DFT results

compound	space group	system	method	result
tetragonal Zr₅SnSb₂	I4/mcm	recoil-free γ-ray resonance absorption by antimony-121	r2SCAN meta-GGA	isomer shift (IS) at the Sb site relative to InSb 2.23 mm/s; nuclear quadrupole coupling constant of antimony -5.78 mm/s; main component V_zz of the EFG tensor at Sb 13.2 ×10²¹ V/m²; η_Q(Sb) 0.68
tetragonal BaIr₂GeP	I4mm	-	r2SCAN meta-GGA	minimum Ir–P interatomic distance 2.32 Å; minimum Ir–Ge interatomic distance 2.48 Å; minimum Ba–P interatomic distance 3.43 Å
Zr3Pd4Cu2	C2/m	-	r2SCAN meta-GGA	computed bandgap energy 0.00 eV
cubic Cr₂FeAl	F4̄3m	-	r2SCAN meta-GGA	mean atomic volume 12.6 Å³/atom
orthorhombic CsHgF₅	Imma	-	r2SCAN meta-GGA	on-site magnetic moment m_Hg 0.05 Bohr magnetons
orthorhombic Rb₂Li₅B₇O₁₄	Ama2	-	r2SCAN meta-GGA	minimum B–O interatomic distance 1.31 Å; minimum Li–O interatomic distance 1.87 Å; minimum Rb–O interatomic distance 2.93 Å
monoclinic SbSe₂	C2/m	-	r²SCAN with spin–orbit coupling	spin-orbit-induced spin splitting in the valence band 0.00 meV; VB spin-splitting coefficient α 0.00 eV Å; SOC-induced conduction-band spin splitting 0.00 meV; conduction-band spin-splitting coefficient α 0.00 eV Å
tetragonal KBaSbO₄	I4mm	-	r2SCAN meta-GGA	E(VB) − E(VB−1) 0.00 eV
Na3AlSb2	Ibam	-	r²SCAN+rVV10	main component V_zz of the EFG tensor at Al -0.49 ×10²¹ V/m²; η_Q(Al) 0.99; magnitude of the Al quadrupole coupling constant 1.72 MHz; maximum aluminum nuclear quadrupole resonance (NQR) frequency 0.457 MHz; main component V_zz of the EFG tensor at Sb -15.0 ×10²¹ V/m²; η_Q(Sb) 0.05
Cs2PbCeSe4	P2/m	-	r²SCAN+rVV10	computed smallest direct gap 0.61 eV; computed E_g^SOC 0.44 eV
FeCo3Ga4	P4/mmm	-	r2SCAN meta-GGA	mean atomic volume 11.9 Å³/atom
Zr5NiPb3	P63/mcm	-	r2SCAN meta-GGA	(ρλ)_max (worst transport axis) 45.0 ×10⁻¹⁶ Ω m²